Computed values

[r2SCAN+rVV10//rev-vdW-DF2] HI adsorbed on Ir(111) precovered with 1.9 (MeCp) per nm², 1.61 nm² cell (remark: the same calculation in rev-vdW-DF2 missed its lab check on clean surfaces; an adsorbed state may be short-lived; the clean surface was searched harder than the layer; the clean surface's cell may differ in width): shift in adsorption energy vs. the clean surface (positive if weaker) = 0.24 eV
[RPBE//rev-vdW-DF2] Ru(Me-amd)2(CO)2 adsorbed on Ru(10-15) precovered with 5.9 Al per nm², 1.69 nm² cell, Me-amd: N,N'-dimethylacetamidinate (remark: the same calculation in rev-vdW-DF2 missed its lab check on clean surfaces; an adsorbed state may be short-lived; the clean surface was searched harder than the layer; it binds differently on the clean surface): shift in adsorption energy vs. the clean surface (positive if weaker) = 0.84 eV